Calculated properties

| formula | space group | method | result |
|---|---|---|---|
| monoclinic CdSb2O4 | C2/m, #12 | r2SCAN+rVV10 | CB effective mass mn* within the layers 0.60 mₑ; density of states effective mass for electrons 2.0 mₑ; Nc at 300 K 7.1e+19 cm⁻³; energy separation to the next conduction band 0.22 eV; mh* 1.2 mₑ; in-plane hole effective mass 0.82 mₑ |
| monoclinic ZnHCl | P21/c, #14 | r2SCAN+rVV10 | CB effective mass mn* within the layers 0.40 mₑ; density of states effective mass for electrons 0.70 mₑ; Nc at 300 K 1.5e+19 cm⁻³; energy separation to the next conduction band 1.06 eV; mh* 2.5 mₑ; in-plane hole effective mass 2.1 mₑ |
| CdC12N2H10Br2 | P-1 | r2SCAN+rVV10 | CB effective mass mn* within the layers 6.3 mₑ; density of states effective mass for electrons 9.9 mₑ; Nc at 300 K 7.8e+20 cm⁻³; energy separation to the next conduction band 1.35 eV; mh* 2.0 mₑ; in-plane hole effective mass 1.4 mₑ |
| triclinic RbReH2Cl8 | P-1, #2 | r2SCAN+rVV10 | CB effective mass mn* within the layers 4.1 mₑ; density of states effective mass for electrons 4.3 mₑ; Nc at 300 K 2.2e+20 cm⁻³; energy offset of the next same-spin conduction band 3.36 eV; spin splitting between the conduction band edges 0.81 eV; mh* 3.5 mₑ |
| monoclinic NiSb2Se4 | C2/m, #12 | r2SCAN+rVV10 | CB effective mass mn* within the layers 0.61 mₑ; density of states effective mass for electrons 2.3 mₑ; Nc at 300 K 9e+19 cm⁻³; energy offset of the next same-spin conduction band 0.13 eV; mh* 1.3 mₑ; in-plane hole effective mass 1.0 mₑ |
| Mg(ClO3)2·2H2O | P21/c | r2SCAN+rVV10 | CB effective mass mn* within the layers 2.8 mₑ; density of states effective mass for electrons 4.1 mₑ; Nc at 300 K 2.1e+20 cm⁻³; energy separation to the next conduction band 0.00 eV; mh* 3.8 mₑ; in-plane hole effective mass 4.2 mₑ |
| CaYbBr4 | C2/m | r2SCAN+rVV10 | CB effective mass mn* within the layers 0.58 mₑ; density of states effective mass for electrons 2.0 mₑ; Nc at 300 K 7.1e+19 cm⁻³; energy separation to the next conduction band 0.06 eV; in-plane hole effective mass 42 mₑ; effective hole mass for density of states calculations 39 mₑ |
| ScPSe3S | P-1 | r2SCAN+rVV10 | CB effective mass mn* within the layers 0.76 mₑ; density of states effective mass for electrons 1.6 mₑ; Nc at 300 K 4.9e+19 cm⁻³; energy separation to the next conduction band 0.52 eV; mh* 1.3 mₑ; in-plane hole effective mass 1.2 mₑ |
| monoclinic LiNO2·H2O | P21/c, #14 | r2SCAN+rVV10 | CB effective mass mn* within the layers 6.3 mₑ; density of states effective mass for electrons 8.9 mₑ; Nc at 300 K 6.6e+20 cm⁻³; energy separation to the next conduction band 0.00 eV; mh* 7.9 mₑ; in-plane hole effective mass 5.8 mₑ |
| monoclinic PbGa2UCl8 | P2/m, #10 | r2SCAN+rVV10 | CB effective mass mn* within the layers 18 mₑ; density of states effective mass for electrons 10 mₑ; Nc at 300 K 7.9e+20 cm⁻³; energy offset of the next same-spin conduction band 0.02 eV; spin splitting between the conduction band edges 0.80 eV; mh* 38 mₑ |
| orthorhombic DyTeI | Pmmn, #59 | r2SCAN+rVV10 | CB effective mass mn* within the layers 0.60 mₑ; density of states effective mass for electrons 1.5 mₑ; Nc at 300 K 4.5e+19 cm⁻³; energy separation to the next conduction band 0.00 eV; mh* 0.53 mₑ; in-plane hole effective mass 0.35 mₑ |
| C6H10Cl2CuN14 | P21/c | r2SCAN+rVV10 | CB effective mass mn* within the layers 4.5 mₑ; density of states effective mass for electrons 9.6 mₑ; Nc at 300 K 7.5e+20 cm⁻³; energy offset of the next same-spin conduction band 0.00 eV; spin splitting between the conduction band edges 2.02 eV; mh* 1.6 mₑ |